Calculations on tetragonal CaCuN (P4/mmm) with HSE06 yield a calculated band gap of 0.50 eV.
With r2SCAN, we obtain for cubic RuZn (Pm-3m) a volume of 13.5 Å³ per atom.
With r2SCAN+rVV10, we obtain for orthorhombic Na2LiAlF6 (Pnma) a calculated least direct gap of 7.75 eV.
Calculations on orthorhombic YAlC (Cmcm) with r2SCAN+rVV10, for the best-conducting or the mean polarisation yield an energy of the lowest plasmon for the best-conducting or the mean polarisation of 15.64 eV.
With r2SCAN, from the optical spectrum, we obtain for orthorhombic SrCdSn (Pnma) a plasma energy of the free electrons of 1.65 eV.
Calculations on RbNaO (P4/nmm) with r2SCAN+rVV10 with independent particles and HSE06's gap yield an electronic permittivity by independent particles of 3.01, a Abbe number of 24.8, a spread of the onset of absorption between polarisations of 0.12 eV and an absorption coefficient at 589 nm of 0.00 per μm.
Calculations on cubic perovskite barium lithium fluoride with HSE06, on the structure from r2SCAN+rVV10 yield an electronic permittivity in HSE06 of 2.45.
Calculations on monoclinic RuSb2Te (P21/c) (element: Sb) with r2SCAN+rVV10, harmonic yield a lowest optical phonon at Γ (negative if imaginary) by r2SCAN of 58 cm⁻¹, a highest phonon at Γ without the LO shift by r2SCAN of 253 cm⁻¹, a lowest phonon among the waves that double the cell (negative if imaginary) by r2SCAN of 44 cm⁻¹, a most imaginary phonon (negative, or 0 if there is none) by r2SCAN of 0 cm⁻¹, a top of the phonon spectrum by r2SCAN of 264 cm⁻¹ and a mean phonon frequency by r2SCAN of 157 cm⁻¹.
Calculations on SrCaCu2O4 (I4/mmm) with r2SCAN, for the best-conducting or the mean polarisation yield a photon energy at which transitions between bands give an ε2 of 1 for the best-conducting or the mean polarisation of 2.00 eV.
With r2SCAN, we obtain for monoclinic Li4Cu2NiO5 (C2/m) a net moment of 0.00 μB per atom.
With evGW0 from PBE, we obtain for cubic caesium titanium bromide (Fm-3m) a least direct gap by evGW0 of 4.51 eV.
With PBEsol, we obtain for PtCuBe3Zn (R3m) a resistivity at 300 K of 12.5 μΩ cm.
With r2SCAN, we obtain for trigonal TlGa(SO4)2 (P-3) a density of 4.67 g/cm³, an energy above competing phases of -35 meV/atom and a cohesive energy of 4.38 eV/atom.
With r2SCAN+rVV10, we obtain for orthorhombic HgZn4Cl6 (P2221) a net moment of 0.00 μB per atom.
Calculations on CuZn2InSe4 (I-4) with r2SCAN yield a hole mass in the heaviest direction of 0.91 mₑ, a holes' distance to the next band at their edge of 0.02 eV, an electrons' least distance to the next band, among the states near their edge of 1.77 eV, a holes' least distance to the next band, among the states near their edge of 0.00 eV and a mean mass of the heavier carrier of 0.89 mₑ.
Calculations on tetragonal Pd5InSe (P4/mmm) with PBEsol yield a resistivity at 300 K of 23.1 μΩ cm.
Calculations on tetragonal LiCa2Ta3O10 (I-4m2) with HSE06 yield a calculated least direct gap of 4.13 eV.
With G0W0 with spin-orbit coupling, we obtain for monoclinic Rb2MgSiS4 (C2) a calculated band gap of 5.39 eV.
Calculations on trigonal Pt3Pb2Te2 (P-3m1) with r2SCAN+rVV10 yield a volume of 23.2 Å³ per atom.
With HSE06, we obtain for monoclinic Tl2ThSn2Te5 (C2/m) a calculated band gap of 0.98 eV.
Calculations on tetragonal Ni3Pt3SnTe2 (I4mm) with r2SCAN yield a volume of 17.3 Å³ per atom.
With r2SCAN+D4, we obtain for monoclinic NbOF2 (C2) a volume of 13.1 Å³ per atom.
With r2SCAN, we obtain for orthorhombic SrBr2O4 (Fddd) (gap: HSE06, wavelength: 589, thickness: 500) a calculated Kane energy of the transition across the least direct gap of 0.00 eV.
With r2SCAN, we obtain for orthorhombic Rb2SrMgI6 (Cmc21) a volume of 48.0 Å³ per atom.